DFT results

Crystal; Case; Theory; Remark; Result
H-covered Si(110) surface, apart from the reacting sites; reaction B(CH3)3(g) → B(CH3)2* + CH3* (dissociative adsorption) at two bonded surface atoms (bare Si and bare Si), surface supercell of 1.25 nm²; HSE06-D3(BJ)//r2SCAN+rVV10 with a ωB97M-V cluster correction; r2SCAN+rVV10 missed its lab check on barriers; "activation energy from the adsorbed state 0.30 eV; transition state energy with respect to the isolated reactants -0.08 eV; energy barrier of the reverse step 1.92 eV; overall activation energy, largest rise from any state to a later one 0.30 eV"
the aqueous cleavage of the Si-O bond of Si(OH)3-OHf(OH)3 (a cluster model of a silicate of Hf) by water; 3 further explicit waters, in pure water, an alternative to the lowest path found, associative path; ωB97M-V/SMD//B3LYP-D4; "this method missed its lab check; the metal has fewer neighbors than in many solids, so may react far more easily than its film; the metal may hold too few waters; forms with a further bridge, which can be much lower, were left out"; Gibbs free energy barrier at 25 °C (largest rise from the reactants or any preceding minimum) 84.9 kJ mol⁻¹
Al on Ga's site in free-standing monolayer GaTe; -; hybrid DFT (HSE06); "a lower bound, as the guest's own compounds aren't counted; not checked against measurements"; "energy of formation when neutral, gallium-rich, taking aluminum from its fcc crystal -0.13 eV; energy of formation when neutral, tellurium-rich, taking aluminum from its fcc crystal -1.06 eV"
gaseous BCl3(OMe2)⁺; doublet, cation of: trichloro(dimethyl ether)boron; ωB97X-D3(BJ); -; maximum Cl-B-O angle 114 deg